{"formula": "TaMn2B4", "sg": "Immm", "case": "C substituting for B (3-fold site), 1 in 20", "xc": "DFT (r2SCAN)", "electronic density of states near the Fermi level (within about 0.4 eV) [states/eV per atom]": 0.270, "spin polarisation in the vicinity of the Fermi level [%]": -13.78, "total spin magnetic moment of the cell [μB]": 23.09, "max. atomic spin moment ms [μB]": 2.502}
{"formula": "LaInAl", "sg": "Pnma", "xc": "hybrid DFT (HSE06)", "electronic density of states near the Fermi level (within about 0.4 eV) [states/eV per atom]": 0.554, "Voigt–Reuss–Hill shear modulus [GPa]": 38.55, "polycrystalline Young's modulus (Hill) [GPa]": 95.66, "Hill-averaged Poisson ratio": 0.241}
{"formula": "HfAuAg", "sg": "I4mm", "case": "neutral C interstitial, 27-atom cell", "xc": "r2SCAN+SOC", "electronic density of states near the Fermi level (within about 0.4 eV) [states/eV per atom]": 0.408}
{"formula": "NbRu2Al", "sg": "Fm-3m", "case": "Li substituting for Nb, 1 in 8", "xc": "hybrid DFT (HSE06)", "electronic density of states near the Fermi level (within about 0.4 eV) [states/eV per atom]": 0.303}
{"formula": "ordered Sr0.75Ca0.25Al2", "sg": "Cm", "case": "V_{Sr}⁰ (next to 12 Al, 3 Ca and 1 Sr), periodic cell with 36 atoms", "xc": "DFT-PBEsol", "electronic density of states near the Fermi level (within about 0.4 eV) [states/eV per atom]": 0.506}
{"formula": "La2Ir4RhGe3", "sg": "C222", "xc": "r2SCAN-L", "electronic density of states near the Fermi level (within about 0.4 eV) [states/eV per atom]": 0.582}
{"formula": "ordered TaAs0.4P0.6", "sg": "P-6m2", "case": "Al_{As}, 1/6 substitution", "xc": "MGGAC", "electronic density of states near the Fermi level (within about 0.4 eV) [states/eV per atom]": 0.288}
{"formula": "Mg4NiCu", "sg": "P4/mcc", "case": "Li_{Mg}, Li doping level: 12.5%", "xc": "DFT (LDA)", "electronic density of states near the Fermi level (within about 0.4 eV) [states/eV per atom]": 0.403}